DFT results

substitutional F at the O site in a-InGaZnO with In:Ga:Zn = 4:1:1, O site with Zn–O = 1.96 Å and In–O = 2.09, 2.14, 2.20 Å before defect formation, E_F = E_CBM, chemical potentials from ½F2 and ½O2 by HSE06 (relaxed in HSE06) (remark: a learned potential made the glass; not checked against measurements; one site in one model) → E_form, charge state +1 -1.21 eV, E_form, charge state -1 1.51 eV
bare (0001) face of ruthenium, reaction Hf(NEtMe)4 → Hf(NEtMe)3* + NEtMe* (Hf(NEtMe)4 = tetrakis(ethylmethylamido)hafnium) at a full inhibitor layer of butylphosphonic acid (bound by BuPO3H2 → PC4H10O3* + ½ H2; 5.7 per nm²), less one molecule per cell,, 1.57 nm² of surface per supercell by optB88-vdW//r²SCAN+rVV10 (remark: not checked against measurements; a surface atom is drawn up, over an unknown barrier; from a constrained structure, not a true saddle; the reference layer relaxed to a lower form) → transition-state energy relative to the separated reactants 5.61 eV, activation barrier relative to the adsorbed state 6.55 eV, shift of the transition-state energy by the inhibitor, inhibited less uninhibited surface, each at its best site 7.92 eV
hydroxylated rutile SnO2(110), with 4.7 terminal OH and 4.7 bridging OH per nm², after adsorbing 6.2 HF per nm², removal of one surface atom as SnF4(g), periodic surface cell, 1.29 nm² in area by r²SCAN+rVV10 (remark: not checked against measurements; an upper bound; sensitive to the slab's thickness) → removal energy at the easiest site found, with any ligands taken from the surface 5.88 eV
AlRu [Pm-3m, #221], vacancy-assisted tin migration, on the Ru sublattice, in a pair with one Ru vacancy by PBEsol on r²SCAN geometries (remark: the same calculation in r2SCAN missed its lab check; may not be converged with the cell's size; an upper bound) → activation energy of diffusion at a fixed vacancy concentration 2.30 eV